DFT results

PtSSe, two-dimensional crystal by DFT-PBE (remark: doubtful: it includes the strain energy of another functional's geometry) => formation energy -0.35 eV per atom
trigonal RbNaLi2Se4 (P-3m1), 2/2 SL by DFT-PBEsol => formation energy -0.72 eV per atom
ZrSiN2O (Cc) by DFT (r2SCAN) => formation energy -2.04 eV per atom
hexagonal MoRu2Co (P-6m2) by revPBE => formation energy 0.13 eV per atom
orthorhombic Sc4AlInN6 (Pmmm), 1/1 SL by PET-OMAD-S (machine-learned potential) => formation energy -1.51 eV per atom
orthorhombic LaYNi2C4 (Pmm2), 1/1 SL by DFT-PBEsol (remark: doubtful: it includes the strain energy of another functional's geometry) => formation energy -0.30 eV per atom
tetragonal MnCoNi (I4mm) by r2SCAN+rVV10 (remark: doubtful: it includes the strain energy of another functional's geometry) => formation energy 0.31 eV per atom
tetragonal CsSnICl2 (P4/mmm) by RPBE (remark: doubtful: it includes the strain energy of another functional's geometry) => formation energy -1.52 eV per atom